As2Se3 (P-31c, No. 163) | r²SCAN+rVV10 | calculated density 5.29 g/cc; vs experiment: As2Se3 (amorphous): density = 4.65 g/cm³
Sr2PtZn3Sn4 (P-4m2, No. 115) | r2SCAN | average volume per atom 24.0 A^3/atom
Hf4Cu2In5 (P2/m, No. 10) | r2SCAN | Cu–Cu nearest-neighbor distance 2.55 angstrom | shortest Hf–Cu distance 2.69 angstrom | shortest Cu–In distance 2.78 angstrom | In–In nearest-neighbor distance 2.95 angstrom
Ca3Pd2Ag (Cmmm, No. 65) | r2SCAN | interband ε2 at 0.5 eV 26 | interband ε2 at 0.75 eV 29 | interband ε2 at 1 eV 38 | interband ε2 at 1.25 eV 41 | interband ε2 at 1.5 eV 20 | interband ε2 at 2 eV 6.0
C10H24N2O4 (C2/m, No. 12) | r²SCAN+rVV10 (remark: elastically unstable) | elastic constant C46 2.9 GPa
Zn4(P2S6)3 (C2/m, No. 12) | r²SCAN+rVV10 | elastic constant C44 1.8 GPa | elastic constant C55 8.9 GPa | elastic constant C66 15.2 GPa | elastic constant C15 1.6 GPa | elastic constant C25 0.6 GPa | elastic constant C35 -1.8 GPa
ScRe2O6 (P21/c) | r2SCAN | average volume per atom 11.1 A^3/atom
AcBeThN3 (P2_1/m, No. 11) | r2SCAN | electron DOS effective mass 0.61 m_e | effective density of states in the conduction band at 300 K 1.2e+19 cm^-3 | gap to the next-higher conduction band 0.89 eV | effective mass of holes 0.82 m_e | valence band DOS mass 1.9 m_e | VB effective density of states at 300 K 6.5e+19 cm^-3